Calculated properties

Q: What does r2SCAN+rVV10 on rescaled rev-vdW-DF2 geometries give for the Ru(101̄1) slab with a single I-for-Ru substitution at 4.4 Å depth (remark: the same calculation in rev-vdW-DF2 missed its lab check on pure metals)?
A: The substitution energy (I taken from gaseous HI minus ½ H2, Ru returned to solid Ru) is 3.79 eV.

Q: What does DFT (r2SCAN) give for an O atom (bonded to 1 In and 3 Zn; 3.13 Å from the defect) at an O vacancy holding one H (charge +1; as H on metal; the missing O was bonded to 2 In and 2 Zn; nearest metals Zn at 1.9 Å, In at 2.3 Å, Zn at 2.6 Å, In at 2.7 Å and Zn at 3.1 Å) in amorphous indium zinc oxide with an atomic In:Zn ratio of 1:2 (remark: not checked against measurements; a learned potential made the glass; without the cell's charged background, about 0.2 eV higher per unit of positive charge; with the core hole its sign may differ)?
A: The initial-state O 1s binding-energy shift (relative to its element's mean in the defect-free film) is -0.17 eV and the initial-state O 1s binding-energy shift (relative to the same atom without the defect) is 0.17 eV.

Q: What does hybrid DFT (HSE06) give for Ag on Hf's site in HfZrO4 (space group Pc) (net spin 2 μB at charge +1 and 1 μB at charge 0, in a metastable form at charge 0) (remark: the same atoms are lower as another defect; from an extrapolated curve; such values missed their lab check)?
A: The relaxation energy (charge +1, from the geometry of charge 0) is 1.00 eV and the Huang Rhys factor (charge +1, from the geometry of charge 0) is 29.

Q: What does DFT (r2SCAN) give for AlSb (F-43m) with O replacing 1.56% of the Sb atoms (2.7×10²⁰ cm⁻³) (neutral dopants in periodic images, cell of undoped host at r2SCAN+rVV10, 3m, no SOC) (remark: not checked against measurements; other states lie between the host-like edges)?
A: The calculated change in the band gap on doping (between the host-like band edges) is 0.018 eV.

Task: estimate the PBE0-D3(BJ)//ωB97X-D3(BJ) result for the ion-pair process e⁻ + Mn(SiH₃)(CO)₄ → [Mn(SiH₃)(CO)₃]⁻ + [CO]⁺ + e⁻ (gas phase) (remark: not checked against measurements; the double hybrid and the other functionals disagree; a ground state's spin is unsure).
Answer: thermochemical threshold energy at 0 K 13.47 eV

Q: What does LAK on r2SCAN geometries give for an In atom (bonded to 6 O; 3.79 Å from the defect) at an O vacancy (charge 0; the missing O was bonded to 3 In; nearest metals In at 1.7 Å, In at 2.1 Å, In at 3.4 Å, In at 3.6 Å and In at 3.8 Å) in amorphous indium zinc oxide with an atomic In:Zn ratio of 2:1 (remark: such values missed their lab check, which had only other elements; a learned potential made the glass; it may ionize in a larger cell; the sign means little, as η is near 1)?
A: The quadrupole coupling C_Q of ¹¹⁵In is -120 MHz.

Task: estimate the DD-PBE0 on HSE06 geometries result for a defect pair of a Ta-for-Hf substitution and a Zr-for-Hf substitution in orthorhombic HfO₂ (space group Pca2₁) (charge 0, spin 1/2, about C1 symmetry, nucleus: Hf with 7 O at 2.04 to 2.24 Å, 3.5 Å from the atom with the most spin) (remark: the electron may be partly the host's own).
Answer: net spin on the atom (in its Voronoi cell) 0.003 electrons

Task: estimate the LAK on r2SCAN geometries result for an O atom (bonded to 1 Ga and 3 Zn; 3.99 Å from the defect) at an O vacancy holding one H (charge -1; as H on metal; the missing O was bonded to 1 Ga and 2 Zn; nearest metals Zn at 1.5 Å, Zn at 2.1 Å, Ga at 2.7 Å, Ga at 2.9 Å and Ga at 3.4 Å) in amorphous gallium zinc oxide with an atomic Ga:Zn ratio of 1:1 (remark: such values missed their lab check; a learned potential made the glass; metals trap two of the electrons).
Answer: quadrupole coupling C_Q of ¹⁷O 3.88 MHz

Q: What does r2SCAN+rVV10 give for the etch step (*Ge)(*Si)(*SiF)GeF + HF(g) → (*Ge)(*SiF)GeF2 + *SiH (HF breaking the Ge-Si back bond) on F/Si₀.₅Ge₀.₅(100)-(2×1) at a coverage of one F on each dimer atom (bond cleavage at the Ge initially bound to F (1.75 Å), Si (2.40 Å), Si (2.47 Å) and Ge (2.44 Å), the broken bond being 2.40 Å long, 1.22 nm² cell) (remark: one random arrangement of the alloy)?
A: The zero-point correction to the activation barrier (from the adsorbed state) is -0.13 eV, the zero-point correction to the transition-state energy (relative to the separated reactants) is -0.06 eV, the zero-point correction to the adsorption energy before reaction is 0.07 eV and the zero-point correction to the reaction energy (from the separated reactants to the product) is 0.01 eV.

Q: What does DFT (PBEsol) give for cerium-doped zinc blende Zn₀.₆₇Mg₀.₃₃O, 2.08% of cation sites, with vacancy compensation on 2.08% of cation sites (zero pressure, one Zn₃₀Mg₁₆CeO₄₈ SQS) (remark: not checked against measurements)?
A: The energy relative to the wurtzite phase is 27.6 meV per formula unit.

Q: What does rev-vdW-DF2//r2SCAN+rVV10 give for the reaction O-Ga(NMe2)2* + H → O-Ga(NMe2)* + HNMe2 (ligand's removal by a hydrogen atom; following O-H* + Ga(NMe2)3 → O-Ga(NMe2)2* + HNMe2; the grafted Ga is bonded to one O and one OH of the surface) on α-cristobalite SiO₂(101) with 4.9 single Si-OH groups per nm² (periodic surface cell, 1.63 nm²) (remark: not checked against measurements)?
A: The adsorption energy before reaction (negative if bound) is -0.10 eV, the reaction energy (from the separated reactants to the separated products) is -1.05 eV, the reaction energy (from the separated reactants to the adsorbed products, before desorption) is -1.90 eV and the desorption energy of the gaseous product is 0.85 eV.

Q: What does HSE06 (partly with r2SCAN force constants) + T-matrix and Boltzmann transport give for a Mn-for-Ga substitution in monoclinic Ga₂O₃ (oct. Ga site, uncharged, 4 unpaired e⁻, defect conc. 1E20/cm³, direction-averaged) (remark: the same calculation in r2SCAN missed its lab check; leaves out scattering by the defect's spin or reorientation)?
A: The lattice thermal conductivity at 300 K (free paths limited by boundaries to 20 nm) is 5.44 W/(m K), the lattice thermal conductivity at 300 K (free paths limited by boundaries to 100 nm) is 8.66 W/(m K) and the lattice thermal conductivity at 300 K (free paths limited by boundaries to 1000 nm) is 12.9 W/(m K).

Q: What does harmonic transition-state theory on RPBE//rev-vdW-DF2 give for the reaction CCCHO* → CHCC* + O* on Rh(100)?
A: The log10 of the forward rate constant in s⁻¹ (200 °C) is 0.0, the log10 of the forward rate constant in s⁻¹ (300 °C) is 2.4, the log10 of the forward rate constant in s⁻¹ (400 °C) is 4.0 and the log10 of the backward rate constant in s⁻¹ (300 °C, per site at unit coverages) is 6.0.

Q: What does HSE06-D3(BJ)//r2SCAN+rVV10 give for the ligand transfer F* + SiFCl3 → Cl* + SiF2Cl2, which hands Cl to a top Zr atom (originally bonded to 6 F) on (100) crystal plane of beta-phase ZrF₄, as a surface (1.54 nm^2 surface supercell) (remark: r2SCAN+rVV10 missed its lab check on barriers)?
A: The activation barrier (from the adsorbed state) is 0.95 eV, the transition-state energy (relative to the separated reactants) is 0.26 eV, the reverse barrier (from the adsorbed products) is 0.83 eV and the overall barrier (largest rise from any state to a later one, desorption included) is 0.95 eV.

Q: What does hybrid DFT (HSE06) give for oxygen-vacancy–sulfur complex near the interface of an amorphous Al₂O₃ film on amorphous SiO₂ (depth in a-Al₂O₃ = 0.6 Å, relative to interface 1) (remark: one site in one model; shallow levels aren't counted; includes a wider rearrangement of the stack; a more oxidized form may be more stable; its depth differs with its charge)?
A: The stable charge with the Fermi level at the VBM of amorphous Al2O3 is 3 e and the stable charge with the Fermi level at the CBM of amorphous Al2O3 is 0.00 e.

Task: estimate the r2SCAN+rVV10 + harmonic transition-state theory result for an O-vacancy defect close to the Al₂O₃ (amorphous)/SnO(001) heterointerface (1.7 Å into the amorphous Al2O3 from interface 1, total charge +1, reaction: H in the O vacancy → the vacancy + H on a nearby anion) (remark: one path at one site in one model; the products have a lower arrangement; only H's modes are counted; no tunnelling; not checked against measurements).
Answer: kinetic isotope effect on the reverse rate, hydrogen over deuterium (at 125 °C) 4.0 and kinetic isotope effect on the reverse rate, hydrogen over deuterium (at 400 °C) 2.4

Task: estimate the PBEsol (partly with r2SCAN force constants) + T-matrix result for a Na interstitial defect in diamond-cubic Ge (q = +1) (remark: not checked against measurements; the host's gap nearly or wholly closes in this functional).
Answer: lowest resonant phonon-scattering frequency (sharp or broad, from the scattering phase shifts) 3.3 THz

Q: What does r2SCAN+rVV10 give for a shorted capacitor of tetragonal (P4mm) PbTiO3 (001) between SrO-ended SrRuO3(001) electrodes (17 cation planes thick, ending in TiO2, cubic perovskite SrRuO3 strained to fit the film, abrupt single-domain model, with Nb in place of all the outermost cations at its top interface, polarized away from the top interface, planes counted from the interface that the polarization points away from) (remark: not checked against measurements)?
A: The out-of-plane polar cation-anion offset in cation plane 13 is 0.29 Å, the out-of-plane polar cation-anion offset in cation plane 14 is 0.37 Å, the out-of-plane polar cation-anion offset in cation plane 15 is 0.27 Å, the out-of-plane polar cation-anion offset in cation plane 16 is 0.32 Å and the out-of-plane polar cation-anion offset in cation plane 17 is 0.20 Å.

Task: estimate the HSE06 on r2SCAN geometries result for InSb (F-43m) with Hg replacing 3.12% of the In atoms (4.5×10²⁰ cm⁻³) (regular array of uncharged dopant atoms, r2SCAN+rVV10-optimized cell of the undoped host, spin-orbit effects omitted) (remark: not checked against measurements).
Answer: number of free holes per dopant 1 and calculated band gap of the undoped host 0.317 eV

Q: What does DFT (LDA) give for antipolar orthorhombic (Pbca) Hf0.5Zr0.5O2 with Cr on 12.5% of the cation sites and compensating vacancies on 3.12% of the O sites (stress-free, one quasi-random Hf14Zr14Cr4O62 cell) (remark: not checked against measurements)?
A: The energy relative to the polar Pca21 phase is -6.3 meV per formula unit.

Task: estimate the hybrid DFT (HSE06) result for a defect pair of a Ge-for-Zr substitution and a Ta-for-Zr substitution in monoclinic ZrO₂ (lowest-energy configuration for each charge state) (remark: not checked against measurements).
Answer: lowest principal value of the elastic dipole (positive if it expands the crystal) (charge -1, Fermi level at the valence band top) 1.0 eV, middle principal value of the elastic dipole (positive if it expands the crystal) (charge -1, Fermi level at the valence band top) 2.8 eV and highest principal value of the elastic dipole (positive if it expands the crystal) (charge -1, Fermi level at the valence band top) 8.8 eV

Q: What does PBEsol ΔSCF on r2SCAN+rVV10 geometries give for a C atom (in C4H12N2Zr; bonded to 3 H and N; one of 4 alike) of the adsorbed product of the step O-H* + O-Zr(NMe2)3* → (O)2Zr(NMe2)2* + HNMe2 (earlier: Zr(NMe2)4 binds at O-H and loses NMe2 as HNMe2) on hydroxylated hexagonal La₂O₃(0001) (10.0 OH/nm²) (surface coverage 0.83 nm⁻²) (remark: not checked against measurements; one of several forms of this termination; the surface is metastable, as it has a lower form; the product may have lower forms; a little less sure, as it converged slowly)?
A: The core-level C 1s binding-energy shift (relative to C bonded to 3 H and N in gaseous Zr(NMe2)4, a mean over 8 such atoms) is -1.78 eV.

Q: What does hybrid DFT (HSE06) give for a defect pair of antisite Ga on the Zn sublattice and the In vacancy in monoclinic InGaZnO₄ (space group P2/m) (ordered-cation cell, In site, coordination number 6 (O), d_avg = 2.19 Å, M = 2 μB (q = +2), M = 1 μB (q = +1)) (remark: the same atoms are lower as another defect; from an extrapolated curve; such barriers missed their lab check, and real ones can be far lower)?
A: The classical capture barrier from the configuration-coordinate curves (electron capture at charge +2) is 0.32 eV, the Marcus capture barrier (electron capture at charge +2) is 0.39 eV, the classical capture barrier from the configuration-coordinate curves (hole capture at charge +1) is 0.05 eV and the Marcus capture barrier (hole capture at charge +1) is 0.06 eV.

Task: estimate the rev-vdW-DF2 result for an ordered monolayer of the alcohol C8H18O (R-OH → RO* + ½ H2, R = octyl) on bare Mo(110) (4.09 molecules per nm², 2 per cell) (remark: this kind of calculation missed its lab check; such changes were mostly too negative).
Answer: change in work function on coating -1.98 eV